First-principles data

fluorinated m-HfO₂(001) with 7.6 bridging F/nm², surface Hf atom (bonded to 4 O and 2 F, and to O of the adsorbate; 1.0 Å below the adsorbate-free surface's top heavy atom) beside intact adsorbed acetic acid, 0.95 nm⁻² coverage / r2SCAN ΔSCF on r2SCAN+rVV10 geometries (remark: its lab check passed, but had no case like this; one of several forms of this termination; the surface is metastable, as it has a lower form; its calibration, in a metal, may not carry over; less sure for a transition metal in a compound) / binding energy E_b of the hafnium 4f7/2 level with respect to the vacuum level of the surface without adsorbates (calibrated to one measured line): 22.85 eV
OH-terminated α-cristobalite SiO₂(101) bearing 4.9 single Si–OH groups per square nanometer, Hf atom (in C7H17HfN2O2; bonded to 2 N and 2 O, and to 2 O of the surface) of the adsorbed product of the step O-Hf(NEtMe)3* + HCOOH → O-Hf(NEtMe)2(O2CH)* + HNEtMe (earlier: Hf(NEtMe)4 binds at O-H and loses NEtMe as HNEtMe), 0.61 nm⁻² coverage / HSE06 ΔSCF on r2SCAN+rVV10 geometries (remark: its lab check passed, but had no case like this; its calibration, in a metal, may not carry over; the product may have lower forms; less sure for a transition metal in a compound) / binding energy E_b of the hafnium 4f7/2 level with respect to the vacuum level of the surface without adsorbates (calibrated to one measured line): 21.88 eV